Computed values

In₂TaNb₂S₆ (R32) by r2SCAN+rVV10 → plasma frequency ω_p 2.15 eV, RMS Fermi velocity 3.84 ×10⁵ m/s, ρ_0 × λ 41.9 ×10⁻¹⁶ Ω m², min. plasma freq. 0.62 eV, maximum plasma energy ħω_p 2.59 eV, electrical resistivity times electron mean free path (ρ·λ) for transport along the best axis 28.8 ×10⁻¹⁶ Ω m²
TiNbSe₄ (C2/m) by r2SCAN+rVV10 → plasma frequency ω_p 3.39 eV, RMS Fermi velocity 4.83 ×10⁵ m/s, ρ_0 × λ 21.2 ×10⁻¹⁶ Ω m², min. plasma freq. 1.32 eV, maximum plasma energy ħω_p 4.22 eV, electrical resistivity times electron mean free path (ρ·λ) for transport along the best axis 13.8 ×10⁻¹⁶ Ω m²
Ca₃NiCu₂ (Pnma) by DFT (r2SCAN) → plasma frequency ω_p 2.28 eV, RMS Fermi velocity 2.92 ×10⁵ m/s, ρ_0 × λ 30.4 ×10⁻¹⁶ Ω m², min. plasma freq. 2.11 eV, maximum plasma energy ħω_p 2.58 eV, electrical resistivity times electron mean free path (ρ·λ) for transport along the best axis 25.2 ×10⁻¹⁶ Ω m²
YNiPdSn (F4̄3m) by DFT (r2SCAN) → plasma frequency ω_p 4.15 eV, RMS Fermi velocity 4.62 ×10⁵ m/s, ρ_0 × λ 13.9 ×10⁻¹⁶ Ω m²
Ca₈CuGa₂ (C2/m) by DFT (r2SCAN) → plasma frequency ω_p 1.80 eV, RMS Fermi velocity 2.42 ×10⁵ m/s, ρ_0 × λ 41.4 ×10⁻¹⁶ Ω m², min. plasma freq. 1.47 eV, maximum plasma energy ħω_p 2.01 eV, electrical resistivity times electron mean free path (ρ·λ) for transport along the best axis 35.5 ×10⁻¹⁶ Ω m²
Ni3Co3S8 (R-3m) by DFT (r2SCAN) → plasma frequency ω_p 2.18 eV, RMS Fermi velocity 2.69 ×10⁵ m/s, ρ_0 × λ 30.2 ×10⁻¹⁶ Ω m², min. plasma freq. 2.17 eV, maximum plasma energy ħω_p 2.19 eV, electrical resistivity times electron mean free path (ρ·λ) for transport along the best axis 29.7 ×10⁻¹⁶ Ω m²
La₆Ag₂In (Immm) by DFT (r2SCAN) → plasma frequency ω_p 1.79 eV, RMS Fermi velocity 1.81 ×10⁵ m/s, ρ_0 × λ 29.8 ×10⁻¹⁶ Ω m², min. plasma freq. 1.70 eV, maximum plasma energy ħω_p 1.84 eV, electrical resistivity times electron mean free path (ρ·λ) for transport along the best axis 28.2 ×10⁻¹⁶ Ω m²
Nb₂RuPd (P4/mmm) by DFT (r2SCAN) → plasma frequency ω_p 6.99 eV, RMS Fermi velocity 6.08 ×10⁵ m/s, ρ_0 × λ 6.33 ×10⁻¹⁶ Ω m², min. plasma freq. 6.82 eV, maximum plasma energy ħω_p 7.32 eV, electrical resistivity times electron mean free path (ρ·λ) for transport along the best axis 5.90 ×10⁻¹⁶ Ω m²
Y₅Fe₂Au (I4/mcm) by DFT (r2SCAN) → plasma frequency ω_p 1.75 eV, RMS Fermi velocity 1.99 ×10⁵ m/s, ρ_0 × λ 36.6 ×10⁻¹⁶ Ω m², min. plasma freq. 1.68 eV, maximum plasma energy ħω_p 1.78 eV, electrical resistivity times electron mean free path (ρ·λ) for transport along the best axis 34.7 ×10⁻¹⁶ Ω m²
Au4In3Sn (I4/mmm) by DFT (r2SCAN) → plasma frequency ω_p 8.34 eV, RMS Fermi velocity 12.7 ×10⁵ m/s, ρ_0 × λ 9.44 ×10⁻¹⁶ Ω m², min. plasma freq. 8.30 eV, maximum plasma energy ħω_p 8.42 eV, electrical resistivity times electron mean free path (ρ·λ) for transport along the best axis 9.22 ×10⁻¹⁶ Ω m²
Co₂Pd (I4/mmm) by DFT (r2SCAN) → plasma frequency ω_p 6.90 eV, RMS Fermi velocity 5.31 ×10⁵ m/s, ρ_0 × λ 6.80 ×10⁻¹⁶ Ω m², min. plasma freq. 6.60 eV, maximum plasma energy ħω_p 7.05 eV, electrical resistivity times electron mean free path (ρ·λ) for transport along the best axis 6.15 ×10⁻¹⁶ Ω m²
ScMg₂Hf (P4mm) by DFT (r2SCAN) → plasma frequency ω_p 3.39 eV, RMS Fermi velocity 5.29 ×10⁵ m/s, ρ_0 × λ 24.3 ×10⁻¹⁶ Ω m², min. plasma freq. 1.87 eV, maximum plasma energy ħω_p 3.94 eV, electrical resistivity times electron mean free path (ρ·λ) for transport along the best axis 18.1 ×10⁻¹⁶ Ω m²
HfZr3Al8 (R3m) by DFT (r2SCAN) → plasma frequency ω_p 1.67 eV, RMS Fermi velocity 3.30 ×10⁵ m/s, ρ_0 × λ 66.7 ×10⁻¹⁶ Ω m², min. plasma freq. 1.66 eV, maximum plasma energy ħω_p 1.67 eV, electrical resistivity times electron mean free path (ρ·λ) for transport along the best axis 66.6 ×10⁻¹⁶ Ω m²
Mg₄RhPdGe₂ (P6̄m2) by DFT (r2SCAN) → plasma frequency ω_p 4.77 eV, RMS Fermi velocity 9.46 ×10⁵ m/s, ρ_0 × λ 20.7 ×10⁻¹⁶ Ω m², min. plasma freq. 0.89 eV, maximum plasma energy ħω_p 5.81 eV, electrical resistivity times electron mean free path (ρ·λ) for transport along the best axis 14.0 ×10⁻¹⁶ Ω m²
HoAl₃ (R3̄m) by DFT (r2SCAN) → plasma frequency ω_p 4.28 eV, RMS Fermi velocity 6.77 ×10⁵ m/s, ρ_0 × λ 19.0 ×10⁻¹⁶ Ω m², min. plasma freq. 4.26 eV, maximum plasma energy ħω_p 4.30 eV, electrical resistivity times electron mean free path (ρ·λ) for transport along the best axis 18.8 ×10⁻¹⁶ Ω m²
Nb₃WSe₂S₆ (Imm2) by r2SCAN+rVV10 → plasma frequency ω_p 1.77 eV, RMS Fermi velocity 2.95 ×10⁵ m/s, ρ_0 × λ 51.4 ×10⁻¹⁶ Ω m², min. plasma freq. 1.06 eV, maximum plasma energy ħω_p 2.24 eV, electrical resistivity times electron mean free path (ρ·λ) for transport along the best axis 31.2 ×10⁻¹⁶ Ω m²
Ti2GaSi3 (Amm2) by DFT (r2SCAN) → plasma frequency ω_p 3.50 eV, RMS Fermi velocity 4.59 ×10⁵ m/s, ρ_0 × λ 21.2 ×10⁻¹⁶ Ω m², min. plasma freq. 2.70 eV, maximum plasma energy ħω_p 4.52 eV, electrical resistivity times electron mean free path (ρ·λ) for transport along the best axis 14.4 ×10⁻¹⁶ Ω m²
Sc₅Ni₄Ge₄Si₂ (Immm) by DFT (r2SCAN) → plasma frequency ω_p 2.01 eV, RMS Fermi velocity 2.77 ×10⁵ m/s, ρ_0 × λ 38.5 ×10⁻¹⁶ Ω m², min. plasma freq. 1.51 eV, maximum plasma energy ħω_p 2.60 eV, electrical resistivity times electron mean free path (ρ·λ) for transport along the best axis 25.5 ×10⁻¹⁶ Ω m²
Y₃TaPd₁₂ (P4/mmm) by DFT (r2SCAN) → plasma frequency ω_p 3.45 eV, RMS Fermi velocity 6.63 ×10⁵ m/s, ρ_0 × λ 28.8 ×10⁻¹⁶ Ω m², min. plasma freq. 3.43 eV, maximum plasma energy ħω_p 3.48 eV, electrical resistivity times electron mean free path (ρ·λ) for transport along the best axis 27.0 ×10⁻¹⁶ Ω m²
Na₄CuPu₃S₈ (R3̄m) by DFT (r2SCAN) → plasma frequency ω_p 0.60 eV, RMS Fermi velocity 0.64 ×10⁵ m/s, ρ_0 × λ 93.8 ×10⁻¹⁶ Ω m², min. plasma freq. 0.40 eV, maximum plasma energy ħω_p 0.68 eV, electrical resistivity times electron mean free path (ρ·λ) for transport along the best axis 74.3 ×10⁻¹⁶ Ω m²
CuTaTe₃ (Pnma) by r2SCAN+rVV10 → plasma frequency ω_p 1.09 eV, RMS Fermi velocity 3.08 ×10⁵ m/s, ρ_0 × λ 143 ×10⁻¹⁶ Ω m², min. plasma freq. 0.34 eV, maximum plasma energy ħω_p 1.76 eV, electrical resistivity times electron mean free path (ρ·λ) for transport along the best axis 61.2 ×10⁻¹⁶ Ω m²
Pd₄Al₃ (R3̄) by DFT (r2SCAN) → plasma frequency ω_p 5.87 eV, RMS Fermi velocity 7.22 ×10⁵ m/s, ρ_0 × λ 10.8 ×10⁻¹⁶ Ω m², min. plasma freq. 5.56 eV, maximum plasma energy ħω_p 6.02 eV, electrical resistivity times electron mean free path (ρ·λ) for transport along the best axis 10.5 ×10⁻¹⁶ Ω m²
NiV₂S₄ (C2/m) by DFT (r2SCAN) → plasma frequency ω_p 1.15 eV, RMS Fermi velocity 1.97 ×10⁵ m/s, ρ_0 × λ 76.2 ×10⁻¹⁶ Ω m², min. plasma freq. 0.77 eV, maximum plasma energy ħω_p 1.62 eV, electrical resistivity times electron mean free path (ρ·λ) for transport along the best axis 39.3 ×10⁻¹⁶ Ω m²
Au₄In₂Bi (C2/c) by DFT (r2SCAN) → plasma frequency ω_p 4.70 eV, RMS Fermi velocity 7.24 ×10⁵ m/s, ρ_0 × λ 17.3 ×10⁻¹⁶ Ω m², min. plasma freq. 4.29 eV, maximum plasma energy ħω_p 4.98 eV, electrical resistivity times electron mean free path (ρ·λ) for transport along the best axis 15.6 ×10⁻¹⁶ Ω m²